HSE06 hybrid DFT predicts that BaY4In5 (P4/mmm) (remark: doubtful: it includes the strain energy of another functional's geometry) has an E_f of -0.57 eV atom⁻¹.
r2SCAN meta-GGA predicts that a neutral missing niobium atom (V_{Nb}) (site 1 of 5) in Nb14MoRh (P4/mmm) (32-atom simulation cell) has a mean outward relaxation of the nearest neighbours around the defect of -0.090 Å and a largest atomic shift in the host crystal of 0.090 Å.